| crystal | space group | system | functional | remark | E_form [eV] |
|---|---|---|---|---|---|
| K8Na3Tl13 | R-3m | neutral Na-on-Tl antisite (next to 5 K, 1 Na and 6 Tl), 24-atom cell, from the pure elements | PET-OMAD-S (machine-learned potential) | - | 0.40 |
| NbTiF₆ | Fm-3m, No. 225 | neutral Ti self-interstitial, 32-site supercell, all Δμ = 0 relative to the elemental phases | r²SCAN | - | 3.09 |
| double perovskite LuBa₂SbO₆ | - | neutral He interstitial, 40-site supercell, all Δμ = 0 relative to the elemental phases | PBEsol | - | 1.52 |
| Cu₂LaGeSi | I4mm, No. 107 | neutral Cu-on-La antisite defect, 25-site supercell, all Δμ = 0 relative to the elemental phases | PBEsol | - | 4.92 |
| ordered HfS₁.₆Se₀.₄ | P3m1, No. 156 | neutral Se-on-S antisite defect (site 8 of 8), 45-site supercell, all Δμ = 0 relative to the elemental phases | PBEsol | doubtful: it includes the strain energy of another functional's geometry | 0.50 |
| Pd₅VAs | P4/mmm, No. 123 | neutral vacancy on the Pd sublattice (12-fold site), 28-site supercell, all Δμ = 0 relative to the elemental phases | HSE06 | doubtful: it includes the strain energy of another functional's geometry | 2.30 |
| PdLiH | P4/mmm, No. 123 | neutral vacancy on the Li sublattice, 48-site supercell, all Δμ = 0 relative to the elemental phases | r²SCAN | - | 0.93 |
| Al₂GaP₂As | Cm, No. 8 | neutral Cu interstitial, 36-site supercell, all Δμ = 0 relative to the elemental phases | PBEsol+D3 | doubtful: it includes the strain energy of another functional's geometry | 1.98 |
| In₂Cu₂NiRhZr₂ | P-4m2, No. 115 | neutral In-on-Ni antisite defect, 32-site supercell, all Δμ = 0 relative to the elemental phases | SevenNet-l3i5 (machine-learned potential) | - | 1.14 |
| Tl₂O | R-3m, No. 166 | neutral vacancy on the Tl sublattice (site 2 of 2), supercell of 24 atoms, under oxygen-rich conditions | rVV10 | - | 0.57 |
| Co₉MoTa₂ | P-3m1, No. 164 | neutral vacancy on the Co sublattice (next to 8 Co, 1 Mo and 3 Ta), 36-site supercell, all Δμ = 0 relative to the elemental phases | r2SCAN+rVV10 | - | 2.00 |
| FeLiSiO₄ | Pc, No. 7 | neutral vacancy on the O sublattice (site 2 of 4), 28-site supercell, all Δμ = 0 relative to the elemental phases | r2SCAN+rVV10 | doubtful: it includes the strain energy of another functional's geometry | 5.46 |